{"formula": "Sc₃Hf₂ZrNi₆", "sg": "C2/m", "xc": "PBEsol", "volume per atom [Å3/atom]": 15}
{"formula": "MgCdZn₂Se₂S₂", "sg": "C2", "case": "-0.75% equibiaxial strain in (001)", "xc": "MACE-MPA-0 (machine-learned potential)", "volume per atom [Å3/atom]": 24}
{"formula": "Ga₄TeSeS₂", "sg": "Cm", "case": "+2% equibiaxial strain in (100)", "xc": "r2SCAN+D3(BJ)", "distance from tellurium to the furthest atom in its first coordination sphere [Å]": 2.641, "lattice strain Δd/d0 of the (100) planes [%]": -1.211}
{"formula": "Ga₂Al₄N₅P", "sg": "P3m1", "case": "under biaxial strain of +2.25% in the (112̄0) plane, other dimensions fixed", "xc": "HSE06", "DOS within ~0.4 eV of EF [states/eV per atom]": 0.033, "ΔE vs. the undeformed cell [meV atom⁻¹]": 14.92, "average in-plane stress (tensile positive) [GPa]": 8.556}
{"formula": "Hg₃Zn₃S₄Se₂", "sg": "P3m1", "xc": "PET-MAD-S 1.6 (machine-learned potential)", "frequency of the lowest Γ-point optical mode (negative values denote imaginary frequencies) [cm⁻¹]": 20.56, "orientation-averaged phonon thermal conductivity at 300 K [W/m-K]": 1.271, "κ_lat ⊥ c at 300 K [W/m-K]": 1.596, "lattice thermal conductivity in the c direction at 300 K [W/m-K]": 0.623, "lattice thermal conductivity (κxx + κyy + κzz)/3 at 300 K with one isotope per element [W/m-K]": 1.294}
{"formula": "Cu₂CdSiSSe₃", "sg": "Cm", "case": "under uniaxial strain of +0.8% in the [100] direction", "xc": "HSE06", "volume per atom [Å3/atom]": 22}
{"formula": "Y₂CuPd", "sg": "Fm3̄m", "xc": "PET-MAD-S 1.6 (machine-learned potential)", "volume per atom [Å3/atom]": 21}
{"formula": "barium monoferrite (BaFe₂S₄)", "xc": "r²SCAN", "formation energy [eV atom⁻¹]": -1.2}
{"formula": "Ga3AlPAs3", "sg": "Amm2", "case": "+1.5% biaxial strain in the (001) plane, other dimensions held", "xc": "GFN1-xTB (tight binding)", "frequency of the lowest Γ-point optical mode (negative values denote imaginary frequencies) [cm⁻¹]": 50.81}
{"formula": "delafossite PdCoO₂", "sg": "R3̄m", "case": "+0.8% equibiaxial strain in (101̄0)", "xc": "PBEsol", "volume per atom [Å3/atom]": 10}
{"formula": "Au₂LiZn₄", "sg": "R3̄m", "xc": "rev-vdW-DF2", "DOS within ~0.2 eV of EF [states/eV per atom]": 0.288}
{"formula": "TiNbMoP₃", "sg": "R3", "xc": "r2SCAN+SOC", "volume per atom [Å3/atom]": 15}